Task: estimate the HSE06 result for Se_O in beta-Ga2O3 (C2/m, No. 12) (on the O site with 4 Ga neighbours at a mean 2.01 Å, net spin 0 μB at charge +4 and 1 μB at charge +3, in a metastable form at charge +3) (remark: it has rearranged away from the named sites; one charge is never the lowest (negative U); an unsure charge correction; the host also self-traps holes; such energies were too low in their lab check).
Answer: vertical PL energy, valence band hole captured by the defect at q = +3 0.25 eV

Q: What does r2SCAN give for Fe_Ti in rutile (TiO2) (net spin 4 μB at charge 0 and 5 μB at charge -1) (remark: depends on the cell's size; such energies were too low in their lab check)?
A: The E_em for electron capture at q = 0 (vertical, if radiative) is 0.49 eV.

Q: What does r2SCAN give for N_i in ordered Hf0.5Zr0.5O2 (Pc, No. 7) (net spin 1 μB at charge 0 and 0 μB at charge -1) (remark: such energies were too low in their lab check)?
A: The E_em for electron capture at q = 0 (vertical, if radiative) is 1.01 eV and the vertical absorption energy for exciting an electron from the defect at charge -1 to the conduction band is 4.13 eV.

Task: estimate the DD-r2SCAN result for C_La in A-type La2O3 (net spin 1 μB at charge -2 and 2 μB at charge -3, in a metastable form at charge -2) (remark: one charge is never the lowest (negative U); the same atoms are lower as another defect; the host also self-traps holes; such values missed their lab check).
Answer: vertical PL energy, valence band hole captured by the defect at q = -3 2.57 eV and vertical photoionization energy for hole emission from charge state -2 5.17 eV

Q: What does r2SCAN give for Se_O in monoclinic ZrO2 (on the O site with 3 Zr neighbours at a mean 2.09 Å, net spin 0 μB at charge 0 and 1 μB at charge -1) (remark: one charge would lose its carrier to a band; the host also self-traps holes; such energies were too low in their lab check)?
A: The vertical PL energy, valence band hole captured by the defect at q = -1 is 3.63 eV.

Q: What does HISS give for Fe_Hf in hafnon (HfSiO4) (net spin 6 μB at charge 0 and 5 μB at charge -1) (remark: the spin is unsure; such values missed their lab check)?
A: The E_em for electron capture at q = 0 (vertical, if radiative) is 5.43 eV and the vertical photoionization energy for hole emission from charge state 0 is 2.78 eV.

Q: What does HSE06 give for the V_Ga-Fe_Ga complex in wurtzite GaN (net spin 6 μB at charge -2 and 5 μB at charge -3, in a metastable form at charge -3) (remark: the spin is unsure; such energies were too low in their lab check)?
A: The E_em for electron capture at q = -2 (vertical, if radiative) is 0.35 eV, the vertical absorption energy for exciting an electron from the defect at charge -3 to the conduction band is 1.55 eV, the vertical PL energy, valence band hole captured by the defect at q = -3 is 1.66 eV and the vertical photoionization energy for hole emission from charge state -2 is 2.86 eV.

Q: What does r2SCAN give for the V_Si-C_Si complex in 4H-SiC (on the hexagonal site of Si and the quasi-cubic site of Si, net spin 3 μB at charge -1 and 2 μB at charge -2) (remark: the spin is unsure; such energies were too low in their lab check)?
A: The E_em for electron capture at q = -1 (vertical, if radiative) is 0.33 eV, the vertical absorption energy for exciting an electron from the defect at charge -2 to the conduction band is 0.88 eV, the vertical PL energy, valence band hole captured by the defect at q = -2 is 1.73 eV and the vertical photoionization energy for hole emission from charge state -1 is 2.27 eV.

Q: What does HSE06 give for Hg_Ga in zinc-blende GaP (F-43m, No. 216) (net spin 1 μB at charge 0 and 0 μB at charge -1) (remark: depends on the cell's size; such energies were too low in their lab check)?
A: The E_em for electron capture at q = 0 (vertical, if radiative) is 2.01 eV, the vertical absorption energy for exciting an electron from the defect at charge -1 to the conduction band is 2.14 eV, the vertical PL energy, valence band hole captured by the defect at q = -1 is 0.12 eV and the vertical photoionization energy for hole emission from charge state 0 is 0.25 eV.

Q: What does DD-r2SCAN give for Ta_i in beta-Si3N4 (net spin 2 μB at charge +3 and 3 μB at charge +2) (remark: such values missed their lab check)?
A: The E_em for electron capture at q = +3 (vertical, if radiative) is 5.33 eV, the vertical absorption energy for exciting an electron from the defect at charge +2 to the conduction band is 6.30 eV, the vertical PL energy, valence band hole captured by the defect at q = +2 is 0.65 eV and the vertical photoionization energy for hole emission from charge state +3 is 1.62 eV.

Task: estimate the HSE06 result for V_B in h-BN (P63/mmc, No. 194) (net spin 1 μB at charge 0 and 2 μB at charge -1) (remark: may be a broken-symmetry spin state; such energies were too low in their lab check).
Answer: E_em for electron capture at q = 0 (vertical, if radiative) 3.50 eV, vertical absorption energy for exciting an electron from the defect at charge -1 to the conduction band 4.39 eV, vertical PL energy, valence band hole captured by the defect at q = -1 1.16 eV and vertical photoionization energy for hole emission from charge state 0 2.04 eV

Q: What does DD-r2SCAN give for vanadium substituting for Mg in MgO (Fm-3m, No. 225) (net spin 2 μB at charge +1 and 3 μB at charge 0) (remark: such values missed their lab check)?
A: The E_em for electron capture at q = +1 (vertical, if radiative) is 2.68 eV, the vertical absorption energy for exciting an electron from the defect at charge 0 to the conduction band is 5.41 eV, the vertical PL energy, valence band hole captured by the defect at q = 0 is 3.21 eV and the vertical photoionization energy for hole emission from charge state +1 is 5.94 eV.

Task: estimate the r2SCAN result for the V_Zn-Sn_In complex in ZnGaInO4 (P2/m, No. 10) (with its cations ordered, on the In site with 6 O neighbours at a mean 2.19 Å, net spin 1 μB at charge 0 and 0 μB at charge -1) (remark: one charge is never the lowest (negative U); such energies were too low in their lab check).
Answer: E_em for electron capture at q = 0 (vertical, if radiative) 1.15 eV and vertical photoionization energy for hole emission from charge state 0 0.64 eV

Task: estimate the HISS result for the Si_Hf-Si_Hf complex in monoclinic HfO2 (P21/c, No. 14) (net spin 0 μB at charge 0 and 1 μB at charge -1) (remark: one charge is never the lowest (negative U); the host also self-traps holes; such values missed their lab check).
Answer: vertical PL energy, valence band hole captured by the defect at q = -1 2.82 eV

Task: estimate the r2SCAN result for the Li_i-C_O complex in α-quartz SiO2 (net spin 2 μB at charge +1 and 1 μB at charge 0, in a metastable form at charge 0) (remark: the pair isn't bound at some charges; such energies were too low in their lab check).
Answer: E_em for electron capture at q = +1 (vertical, if radiative) 2.71 eV, vertical absorption energy for exciting an electron from the defect at charge 0 to the conduction band 5.29 eV, vertical PL energy, valence band hole captured by the defect at q = 0 1.32 eV and vertical photoionization energy for hole emission from charge state +1 3.90 eV

Task: estimate the HSE06 result for a vacancy of La in rhombohedral LaAlO3 (R-3c) (net spin 2 μB at charge -1 and 1 μB at charge -2) (remark: such energies were too low in their lab check).
Answer: E_em for electron capture at q = -1 (vertical, if radiative) 3.60 eV and vertical photoionization energy for hole emission from charge state -1 1.86 eV

Q: What does HSE06 give for Cl_O in cubic Y2O3 (net spin 0 μB at charge +1 and 1 μB at charge 0) (remark: the host also self-traps holes; such energies were too low in their lab check)?
A: The vertical PL energy, valence band hole captured by the defect at q = 0 is 3.58 eV.

Task: estimate the HSE06 result for vanadium substituting for Al in cubic AlAs (net spin 2 μB at charge 0 and 3 μB at charge -1) (remark: such energies were too low in their lab check).
Answer: E_em for electron capture at q = 0 (vertical, if radiative) 0.24 eV, vertical absorption energy for exciting an electron from the defect at charge -1 to the conduction band 0.65 eV, vertical PL energy, valence band hole captured by the defect at q = -1 1.44 eV and vertical photoionization energy for hole emission from charge state 0 1.85 eV

Task: estimate the HSE06 result for Pt_i in alpha-Al2O3 (R-3c, No. 167) (net spin 1 μB at charge +1 and 0 μB at charge 0) (remark: such energies were too low in their lab check).
Answer: E_em for electron capture at q = +1 (vertical, if radiative) 2.14 eV, vertical absorption energy for exciting an electron from the defect at charge 0 to the conduction band 6.06 eV, vertical PL energy, valence band hole captured by the defect at q = 0 2.05 eV and vertical photoionization energy for hole emission from charge state +1 5.98 eV

Task: estimate the r2SCAN result for the N_i-Bi_Si complex in diamond cubic Si (Fd-3m, No. 227) (net spin 0 μB at charge +2 and 1 μB at charge +1) (remark: one charge would lose its carrier to a band; such energies were too low in their lab check).
Answer: E_em for electron capture at q = +2 (vertical, if radiative) 0.76 eV

Task: estimate the DD-r2SCAN result for N_O in bixbyite In2O3 (net spin 1 μB at charge 0 and 0 μB at charge -1) (remark: the host also self-traps holes; such values missed their lab check).
Answer: vertical PL energy, valence band hole captured by the defect at q = -1 1.52 eV

Task: estimate the r2SCAN result for the V_As-B_Ga complex in cubic GaAs (net spin 0 μB at charge +3 and 1 μB at charge +2) (remark: one charge is never the lowest (negative U); such energies were too low in their lab check).
Answer: E_em for electron capture at q = +3 (vertical, if radiative) 0.71 eV and vertical photoionization energy for hole emission from charge state +3 0.25 eV